Simulation summary

Within r2SCAN+rVV10, the etch step (*O)2Si(OH)2 + H3PO4(g) → (*O)Si(OH)2(OPO(OH)2) + *OH (H3PO4 breaking the Si-O back bond; once the site has reacted with 1 H2O) on α-cristobalite SiO2(101) with 4.9 single silanols per nm² (1.63 nm² cell) (remark: not checked against measurements) is found to have an adsorption energy before reaction (negative if bound) of -1.53 eV, a reaction energy (from the separated reactants to the product) of -0.85 eV and a reaction energy (from the separated reactants to the product, at the best site found) of -1.24 eV. The etch step (*Si)2(*SiH)Si(OH) + HF(g) → (*Si)2SiF(OH) + *SiH2 (HF breaking the Si-Si dimer bond) on Si(100) 2×1 with each dimer OH-capped on one atom and H-capped on the other, the OH-capped atoms all on the same side of the row (periodic surface cell, 1.18 nm² in area) was studied in r2SCAN+rVV10 (remark: not checked against measurements), where its adsorption energy before reaction (negative if bound) equals -0.73 eV and its reaction energy (from the separated reactants to the product) equals -1.52 eV.